DFT-r2SCAN run on tetragonal Ta2Au (space group I4/mmm) finished: ε_2^inter(0.5 eV) = 32, ε_2^inter(0.75 eV) = 25, ε_2^inter(1 eV) = 29, ε_2^inter(1.25 eV) = 27, ε_2^inter(1.5 eV) = 31, ε_2^inter(2 eV) = 22
DFT-r2SCAN run on Sr2Pd3Bi (space group R-3m) finished: real dielectric function ε_1(633 nm) = -5.9, imaginary part of the dielectric constant at a wavelength of 633 nm = 14
DFT-r2SCAN run on tetragonal Ti3FeNi2 (space group P4/mmm) finished: incompressibility = 153 GPa
r²SCAN+rVV10 run on C13H13ClN2O2 (space group P21) finished: average C Bader charge = 0.25 e, average H Bader charge = 0.18 e, average O Bader charge = -1.28 e, average N Bader charge = -1.38 e, average Cl Bader charge = -0.25 e